Calculated properties

Within HSE06+D3(BJ), an ultrathin sheet of monoclinic TaMoSe4 (Pm) (1 layer) is found to have a calculated band gap of 0.00 eV. Within AM05, vanadium at the manganese position in tetragonal TiMnO4 (I-4m2) (1 in 5) is found to have a cell spin magnetic moment of 12.99 μ_B and a largest on-site spin moment of 2.861 μ_B. Within r²SCAN+D3(BJ), an ultrathin sheet of monoclinic Hf2ZrSnS8 (C2/m) (3 layers) is found to have a directional harmonic mean hole mass ⟨1/mh*⟩⁻¹ of 2.402 mₑ. a (100)-oriented monoclinic Ba2MgB2S6 surface (C2/m) (5.0 Å film) was studied in rSCAN, where its electron affinity χ equals 1.92 eV. Within PBEsol, a neutral silicon antisite on the aluminum site in trigonal GdAl2Si2 (P-3m1) (30-atom cell) is found to have an average outward movement of the atoms coordinating the defect site of -0.073 Å and a maximum host-atom displacement of 0.150 Å. Within rVV10, an ultrathin sheet of monoclinic Zr2Sn2S7Se (Pm) (1 layer) is found to have an electron band mass of 0.63 mₑ. a (110)-oriented cubic Cs2RbGaF6 surface (Fm-3m) (9.7 Å film) was studied in HSE06, where its valence band maximum below the vacuum level equals 8.45 eV. A sheet of HfSe2 (R-3m) (4 layers) was studied in LDA, where its cleavage energy Ecl equals 0.17 J m⁻².